{"formula": "bismuth disulfide", "sg": "C2/m", "xc": "r²SCAN+rVV10", "monolayer ionization potential [eV]": 5.90, "monolayer electron affinity [eV]": 4.12, "monolayer thickness between outermost atomic centers [angstrom]": 3.09, "center-to-center distance between adjacent layers in the bulk [angstrom]": 4.53, "closest atomic contact between neighboring layers [angstrom]": 3.28}
{"formula": "Ca2Ge7O16", "sg": "P-4b2", "case": "(201) surface, ending in O over Ge, from the bulk band edges", "xc": "DFT (r2SCAN)", "ionisation energy [eV]": 7.19}
{"formula": "Ag2BeSiTe4", "sg": "I-4", "case": "(001) surface plane, terminated by half a layer of AgBe over 2 Te", "xc": "r²SCAN+rVV10", "mean surface energy γ [J m⁻²]": 0.57, "filled surface-state level above E_v [eV]": 0.20, "mean tensile surface stress averaged over in-plane directions [N/m]": 0.1}
{"formula": "zinc fluorotitanate", "sg": "R-3", "case": "Zn-on-Ti antisite, growth conditions giving the lowest defect formation energy", "xc": "r²SCAN with HSE06 band edges", "remark": "further charges may be stable", "ΔE_f(q = -1) with the Fermi energy at the VBM [eV]": 4.51, "ΔE_f(q = -2) with the Fermi energy at the VBM [eV]": 8.60}
{"formula": "pyrite-type MgTe2", "sg": "Pa-3", "case": "(210) surface, ending in half a plane of Te over half a plane of Mg, half a plane of Te and Te, from the bulk band edges", "xc": "r²SCAN+rVV10", "ionisation energy [eV]": 5.35}
{"formula": "Sn2P2S6", "sg": "P21/c", "case": "(010) surface, ending in S over S", "xc": "DFT (r2SCAN)", "surface energy [J m⁻²]": 0.12}
{"formula": "Cu4NiGe2S7", "sg": "C2", "xc": "DFT (r2SCAN)", "E_f [eV per atom]": -0.42}
{"formula": "BeAl2SiN4", "sg": "I-42m", "case": "substitutional C on the N site", "xc": "r²SCAN with HSE06 band edges", "emission FWHM at 300 K for electron capture in charge state 0 [eV]": 0.62}
{"formula": "cubic BaSnO3", "sg": "Pm-3m", "case": "K on Ba's site", "xc": "r²SCAN with HSE06 band edges", "remark": "further charges may be stable", "no. of unpaired electrons for defect charge 0": 1, "no. of unpaired electrons for defect charge -1": 0.00}
{"formula": "Nb-Mo-Rh compound Nb2MoRh", "sg": "P4/mmm", "case": "(001) surface plane, terminated by Nb over Mo", "xc": "DFT (r2SCAN)", "work function φ [eV]": 3.79}
{"formula": "SrCu2O3 (strontium copper oxide)", "sg": "Cmmm", "case": "Sr vacancy migration, ion charge: 2, path: the easiest", "xc": "r²SCAN on a learned potential's paths", "migration energy barrier [eV]": 2.46}
{"formula": "α-LiErO2", "case": "(103) surface plane, terminated by Er over O, from the bulk band edges", "xc": "hybrid DFT (HSE06)", "remark": "4f levels left out", "ionisation energy [eV]": 4.89}